O vacancy with added N near the amorphous ZrO$_2$/amorphous SiO$_2$ interface, depth in a-ZrO$_2$ = 1.2 Å, relative to interface 1
functional: HISS
remark: one site in one model; the defect moves or rebonds away from this site; a lower structure may be missing; includes a wider rearrangement of the stack; an unsure charge correction; not checked against measurements
reaction energy for defect passivation using N$_2$ molecules as source or sink of atoms, Fermi level at the middle of the amorphous ZrO$_2$ band gap (exothermic negative): 2.70 eV
energy of reaction for passivation from NH$_3$ with 3/2 H$_2$ given off, Fermi energy at midgap of amorphous ZrO$_2$ (negative = exothermic): 3.92 eV

F adsorbed on free-standing single-layer 2H-WTe$_2$
functional: r2SCAN+rVV10
remark: not checked against measurements
binding energy of the free neutral atom to the sheet (positive if bound): 2.21 eV